* δ′-niobium nitride, (101̄0) face, t_film = 5.1 Å: PBEsol work function Φ 3.6 eV [experiment: NbN (phase not stated): work function 3.92 eV]
* Hg₂As₃I (space group No. 15): HSE06 calculated min. direct gap 1.334 eV
* V₂MoRu (space group No. 225), neutral molybdenum on the ruthenium site, 32-atom cell, μ_i = μ_i(pure element): LDA (remark: doubtful: it includes the strain energy of another functional's geometry) defect formation energy 0.2 eV
* In₆Al, (100)-oriented film, with a thickness of about 12 Å: PBE electronic density of states near the Fermi level (within about 0.2 eV) 0.501 states/eV per atom
* Sn₂SiGeO₈ (space group No. 71): rVV10 formation energy from the elements -1.9 eV per atom
* manganese dioxide (space group No. 102), phosphorus substitutional on oxygen, 1 out of 24: PBE total magnetic moment per cell 3 μ_B, highest spin moment of any atom 2.898 μ_B
* zinc-blende CdSe (space group F-43m), (110) surface, 8.8 Å film: PBE+D3(BJ) calculated band-gap energy 1.3 eV [experiment: bulk CdSe (zincblende, F-43m): band gap 1.7 eV (300 K)]
* Nb₅V₂ (space group No. 12): PBEsol average volume per atom 16 A^3/atom
* cadmium titanate (space group No. 161): PBEsol maximum phonon frequency at Γ (simulation cell) 772.5 cm^-1
* ZrGeSi₂N₄O₂ (space group No. 1): SevenNet-0 (machine-learned potential) K_0 95 GPa
* Ga₂CO (space group No. 156): PBE electronic density of states near the Fermi level (within about 0.2 eV) 0.131 states/eV per atom, G_H 57.89 GPa, modulus of elasticity (Hill average) 150.9 GPa, elastic constant C11 221.4 GPa, elastic constant C12 126.1 GPa, elastic constant C13 67.33 GPa
* YSc₄N₅ (space group No. 12), (100) face, t_film = 14.1 Å: rev-vdW-DF2 (remark: doubtful: it includes the strain energy of another functional's geometry) surface energy 3.1 J/m2
* Nb₃MoCo₂ (space group No. 42), (110) face, t_film = 6.4 Å: PBEsol mean nearest-neighbor separation 2.469 angstrom, film thickness measured between the outermost atomic centers 5.122 angstrom, separation of the closest pair of atoms 2.409 angstrom
* TiSSe (space group No. 186), 2D form, 1 ML: LDA calculated band-gap energy 0.4 eV
* Sn₂Si₃GeC₄ (space group No. 156): PBEsol electronic density of states near the Fermi level (within about 0.4 eV) 0.180 states/eV per atom
* GeSi3C3Sn (space group P3m1), neutral C vacancy (next to 1 Si), 32-atom cell, from the pure elements: SevenNet-l3i5 (machine-learned potential) defect formation energy -0.2 eV
* tetragonal tungsten disilicide (space group No. 139), tantalum substitutional on tungsten, doped at 1 in 9, biaxially strained by -0.5% in the (001) plane: PBEsol substitutional energy -0.2 eV
* In₃PAsSb (space group No. 8): PBEsol K_0 54 GPa
* Si₅CGe₄ (space group No. 44), (100) face, t_film = 3.7 Å: PET-OMat-S (machine-learned potential) surface energy 0.9 J/m2
* Ta₂NbC₂Si (space group No. 107), hafnium substitutional on niobium, 1 out of 5: PBE electronic density of states near the Fermi level (within about 0.4 eV) 0.335 states/eV per atom
* tantalum diarsenide (space group No. 12): PET-OMat-S (machine-learned potential) formation energy from the elements -0.4 eV per atom
* Na₂Re₂AsP (space group No. 99), neutral rhenium vacancy, in-plane strain: +3% biaxial, plane: (001), cell size: 24 atoms, μ_i = μ_i(pure element): optB88-vdW (remark: doubtful: it includes the strain energy of another functional's geometry) defect formation energy -0.5 eV
* Ti4AlSi3 (space group I4/mmm), As substituting for Si (next to 2 Al, 2 Si and 8 Ti), 1 in 12: rev-vdW-DF2 electronic density of states near the Fermi level (within about 0.4 eV) 0.619 states/eV per atom
* B2 TaW, (110) face, t_film = 6.9 Å: MACE-MPA-0 (machine-learned potential) surface energy 3.0 J/m2